{"compound": "monoclinic ZrO2", "space_group": "P21/c", "system": "Y on Zr's site next to interstitial H, charge +1, spin 1/2, about C1 symmetry, nucleus: Zr with 7 O at 2.06 to 2.31 Å, 2.13 Å from the atom with the most spin", "method": "HSE", "remark": "a lower, rearranged state exists; the isotropic part is numerically unsure by about 3 MHz; the isotropic part lacks core polarization", "isotropic ⁹¹Zr hyperfine coupling a [MHz]": 7.83}
{"compound": "clean In0.5Ga0.5As(110) surface", "system": "surface Ga atom (bonded to 3 As, and to N of the adsorbate; 0.6 Å below the adsorbate-free surface's top heavy atom) beside intact adsorbed NH3, surface coverage 0.69 nm⁻²", "method": "PBEsol ΔSCF on r2SCAN+rVV10 geometries", "remark": "its lab check passed, but had no case like this; the alloy is an ordered stand-in; its calibration, in a metal, may not carry over", "core-level Ga 2p3/2 binding energy (from the vacuum level of the adsorbate-free surface, calibrated to one measured line) [eV]": 1121.66}
{"compound": "a-HfO2-coated MoS2 monolayer", "system": "O atom (bonded to 3 Hf at 2.03 to 2.19 Å; 4.4 Å from the defect's centre; 6.6 Å into the amorphous HfO2 from the interface) at an O vacancy (charge +2; 5.1 Å into the amorphous HfO2 from the interface) in a stack", "method": "PBEsol ΔSCF on HSE06+D3(BJ) geometries", "remark": "atoms' shifts narrowly missed their lab check; one small model of the interface; includes a wider rearrangement of the stack", "core-level O 1s binding-energy shift (relative to the mean line inside the amorphous HfO2 without the defect) [eV]": 0.34, "initial-state part of the O 1s shift (relative to the mean line inside the amorphous HfO2 without the defect) [eV]": 0.36, "final-state (screening) part of the O 1s shift (relative to the mean line inside the amorphous HfO2 without the defect) [eV]": -0.02}
{"compound": "Hf(NH2)Br4*-to-Hf(HBr)(NH)Br3* step over the Hf/N-terminated HfN(100) facet", "method": "harmonic transition-state theory on rev-vdW-DF2", "remark": "this method missed its lab check on barriers", "log10 of the forward rate constant in s⁻¹ (200 °C)": -3.2, "log10 of the forward rate constant in s⁻¹ (300 °C)": -0.1, "log10 of the forward rate constant in s⁻¹ (400 °C)": 2.0, "log10 of the backward rate constant in s⁻¹ (300 °C)": 12.4}
{"compound": "C", "space_group": "No. 227", "system": "V substituting for C at the (111) coherent twin boundary, charge state +1", "method": "PBEsol on r2SCAN geometries", "remark": "not checked against measurements; the charge may not stay on the guest; a lower structure may be missing", "segregation energy (on the site nearest the fault plane, negative if bound) [eV]": 0.245, "segregation energy (on the lowest site near the fault, negative if bound) [eV]": -0.427}
{"compound": "isolated W adatom on monolayer WS2 under 1.5% biaxial tensile strain", "method": "HSE06//r2SCAN+rVV10", "remark": "the same calculation in r2SCAN+rVV10 missed its lab check on barriers; the adatom is metastable, as it's lower once it enters or rearranges the surface", "hopping diffusion barrier in the easiest direction [eV]": 0.291}
{"compound": "clean (111) surface of copper", "system": "Br atom (bonded to 3 Cu of the surface; one of 2 alike) of reacted GaBr3 (split into BrGa (on Cu) and 2 × Br (on Cu)), surface coverage 1.14 nm⁻²", "method": "r2SCAN ΔSCF on r2SCAN+rVV10 geometries", "remark": "its lab check passed, but had no case like this; other products may be lower", "core-level Br 3d5/2 binding energy (from the Fermi level, calibrated to one measured line) [eV]": 68.67}
{"compound": "hydroxylated monoclinic HfO2(-111), with 2.3 terminal OH, 2.3 bridging OH and 2.3 H2O per nm²", "system": "surface O atom (bonded to H and 3 Hf; donating an H bond to O; 1.4 Å below the adsorbate-free surface's top heavy atom) beside reacted hexafluoroacetylacetone (enol) (split into C5HF6O2 (on Hf) and H (on O)), coverage 0.76 per nm²", "method": "r2SCAN ΔSCF on r2SCAN+rVV10 geometries", "remark": "its lab check passed, but had no case like this; other products may be lower", "core-level O 1s binding energy (from the vacuum level of the adsorbate-free surface, calibrated to one measured line) [eV]": 536.36, "core-level O 1s binding-energy shift (relative to the substrate's own line) [eV]": 1.62, "initial-state part of the O 1s shift (relative to the substrate's own line) [eV]": 0.96, "final-state (screening) part of the O 1s shift (relative to the substrate's own line) [eV]": 0.66}